Computed values

Task: estimate the DFT-HSE06 result for a Cu2CdGeTeSe3(110) slab [Cm, No. 8] (terminated by a half-occupied layer of Te over Cd, from the bulk band edges).
Answer: EA 4.2 eV

Q: What does DFT-r2SCAN give for an Y4Si3(110) slab [I-43d, No. 220] (terminated by YSi over 2 Y)?
A: The work function Φ is 3.3 eV.

Task: estimate the r2SCAN with HSE06 band edges result for Co on Zr's site in La2Zr2O7 [Fd-3m] (remark: further charges may be stable).
Answer: (-/0) CTL above the VBM 2.08 eV, (-/0) CTL below the CBM 3.52 eV, (2-/-) CTL above the VBM 2.82 eV, (2-/-) CTL below the CBM 2.79 eV, (3-/2-) CTL above the VBM 4.80 eV and (3-/2-) CTL below the CBM 0.80 eV

Q: What does DFT-r2SCAN give for a Cu3Au-type Sc3In(110) slab (terminated by ScIn over 2 Sc and, on the other side, terminated by 2 Sc over ScIn)?
A: The surface energy averaged over both terminations is 1.46 J/m2 and the tensile surface stress averaged over both faces and all in-plane directions is 1.0 N/m.

Task: estimate the DFT-r2SCAN result for a fluorine atom occupying an oxygen lattice site (F_O) in zircon (ZrSiO4) (remark: the host may rearrange around F_O(-1)).
Answer: (-/+) CTL above the VBM 4.61 eV

Q: What does DFT-HSE06 give for the hafnium self-interstitial (Hf_i) in MgHf2O5 [Cmcm, No. 63] (remark: further charges may be stable)?
A: The (3+/4+) CTL above the VBM is 4.45 eV, the (3+/4+) CTL below the CBM is 2.01 eV, the (2+/3+) CTL above the VBM is 4.50 eV, the (2+/3+) CTL below the CBM is 1.95 eV, the (+/2+) CTL above the VBM is 5.01 eV and the (+/2+) CTL below the CBM is 1.44 eV.

Q: What does DFT-r2SCAN give for a D03 Fe3Ge(100) slab (terminated by a half-occupied layer of Fe over FeGe)?
A: The surface energy σ is 1.9 J/m2.

Q: What does DFT-r2SCAN give for a random solid solution of CrxV1−xB (x = 0.25) [Cmcm, No. 63]?
A: The alloy formation energy relative to the end members is 1.6 meV atom⁻¹, the ΔH_mix/[x(1 − x)] is 0.017 eV per shared site, the net spin magnetic moment per atom is 0.00 Bohr magnetons per atom, the density is 5.87 g/cc and the relative excess volume V^E/V_Vegard is -0.2 %.

Task: estimate the DFT-HSE06 result for a carbon atom occupying an oxygen lattice site (C_O) in zeta-niobium pentoxide (on the 8f position with (x, y, z) = (0.11, 0.45, 0.97)) (remark: further charges may be stable).
Answer: (+/4+) CTL above the VBM 3.23 eV, (+/4+) CTL below the CBM 0.87 eV, (2-/+) CTL above the VBM 3.36 eV and (2-/+) CTL below the CBM 0.74 eV

Task: estimate the r2SCAN+rVV10 with HSE06 band edges result for a zinc monovacancy (V_Zn) in ordered Mg0.8Zn0.2Se [R3m, No. 160] (at the defect's most favorable μ limit) (remark: further charges may be stable).
Answer: formation energy for E_F in the middle of the band gap 1.54 eV

Q: What does DFT-r2SCAN give for a half-Heusler TaCoSn(311) slab (terminated by Co over Ta, from the bulk band edges)?
A: The ionization energy is 4.4 eV.

Task: estimate the DFT-HSE06 result for an ordered In0.75Ga0.25P(110) slab [P-43m, No. 215] (terminated by P over 2 In, from the bulk band edges).
Answer: EA 4.0 eV

Q: What does r2SCAN+U give for the (10-1) surface of BiMnO(PO4) [P21/c, No. 14] (terminated by O over O, O and BiMn, from the bulk band edges)?
A: The EA is 2.3 eV.

Q: What does DFT-r2SCAN give for the (001) surface of Mg2TiO4 (magnesium orthotitanate) [P4122, No. 91] (terminated by a half-occupied layer of Mg over O, from the bulk band edges)?
A: The EA is 2.6 eV.

Task: estimate the DFT-r2SCAN result for the (100) surface of TmZn [Pm-3m] (ending in Tm over Zn).
Answer: work function Φ 3.2 eV

Task: estimate the r2SCAN+rVV10 with HSE06 band edges result for interstitial palladium (Pd_i) in zinc-blende indium phosphide [F-43m, No. 216] (remark: further charges may be stable).
Answer: number of unpaired electrons in the +1 charge state 1 and number of unpaired electrons in the 0 charge state 0.00

Q: What does r2SCAN with HSE06 band edges give for the copper self-interstitial (Cu_i) in bytízite (Cu3SbSe3) (at the defect's most favorable μ limit)?
A: The formation energy for E_F in the middle of the band gap is 0.70 eV.

Task: estimate the r2SCAN+rVV10 result for a Cu2SiTe3(010) slab [Imm2, No. 44] (terminated by CuTe over SiTe).
Answer: direction-averaged surface stress (tensile positive) -0.1 N/m

Task: estimate the DFT-r2SCAN result for aluminum dissolved at low concentration in PrPdZn [P-62m, No. 189] (remark: it replaces Zn; with a chemical potential of -0.44 eV for the replaced atom).
Answer: heat of solution ΔH_sol from the pure element -0.79 eV

Q: What does DFT-r2SCAN give for migration of the antimony interstitial in ordered zinc-blende Si0.5Ge0.5 [F-43m, No. 216] (q=-1)?
A: The energy barrier for migration within the (1 -1 -1) plane is 0.89 eV and the upper limit of the migration energy for three-dimensional diffusion is 0.89 eV.

Task: estimate the DFT-r2SCAN result for the (100) surface of CuTi2O5 [C2/c] (ending in O over Ti, from the bulk band edges).
Answer: EA 5.1 eV

Task: estimate the DFT-r2SCAN result for the (110) surface of sinhalite (MgAlBO4) (terminated by BO over 2 O and O).
Answer: vertical relaxation of surface oxygen (negative towards the centre of the slab) -0.01 angstrom and vertical relaxation of surface boron (negative towards the centre of the slab) -0.40 angstrom

Q: What does r2SCAN with HSE06 band edges give for a bromine atom occupying a sulfur lattice site (Br_S) in Ca2P2S6 [P21/c, No. 14] (4e (0.38, 0.01, 0.76))?
A: The (0/+) CTL above the VBM is 2.22 eV, the (0/+) CTL below the CBM is 2.00 eV, the (-/0) CTL above the VBM is 2.29 eV and the (-/0) CTL below the CBM is 1.94 eV.

Q: What does DFT-r2SCAN give for a random solid solution of SrHfxRu1−xO3 (x = 0.75) [I4/mcm, No. 140] (remark: The cell didn't keep the structure that is given, since the atoms of one kind of site moved 0.27 Å together, so its values are those of a distorted form)?
A: The mean absolute spin magnetic moment within Ru atomic spheres is 1.13 μ_B.